Computed values

Crystal	Symmetry	Case	Method	Result
Zr<sub>2</sub>Fe<sub>2</sub>Ir<sub>4</sub>CoNi<sub>3</sub>Ga<sub>4</sub>	No. 42	-	r2SCAN	density of states within about 0.4 eV of the Fermi energy 0.498 states/eV per atom; spin polarization near E<sub>F</sub> -1.87 %; maximum spin magnetic moment on a single atom 2.955 Bohr magnetons
Sr<sub>3</sub>HgSb<sub>2</sub>O<sub>9</sub>	No. 164	-	PBEsol	density of states within about 0.4 eV of the Fermi energy 0.179 states/eV per atom
CrAu<sub>3</sub>	No. 194	UUDD spin arrangement	r2SCAN	density of states within about 0.4 eV of the Fermi energy 0.390 states/eV per atom; maximum spin magnetic moment on a single atom 3.576 Bohr magnetons; total energy with respect to the solution started from parallel spins -65.41 meV per Cr atom
Sr3Ru2Se7	I4/mmm	-	PBEsol+SOC	density of states within about 0.4 eV of the Fermi energy 0.724 states/eV per atom
Ir<sub>6</sub>CdAl<sub>5</sub>	No. 65	-	HSE06	density of states within about 0.4 eV of the Fermi energy 0.100 states/eV per atom
Pt<sub>3</sub>Pb<sub>3</sub>Se<sub>5</sub>Te	No. 156	-	MS0	density of states within about 0.4 eV of the Fermi energy 0.435 states/eV per atom
HfMn2Ni9	I4/mmm	I4/mmm order with 56% unlike pairs	r2SCAN	density of states within about 0.4 eV of the Fermi energy 0.596 states/eV per atom; spin polarization near E<sub>F</sub> -30.15 %; maximum spin magnetic moment on a single atom 3.729 Bohr magnetons; energy relative to the P4/mmm ordering 9.036 meV/atom
Rh<sub>2</sub>Co<sub>8</sub>Ni	No. 12	-	PBEsol	density of states within about 0.4 eV of the Fermi energy 1.254 states/eV per atom; spin polarization near E<sub>F</sub> -41.16 %; maximum spin magnetic moment on a single atom 1.759 Bohr magnetons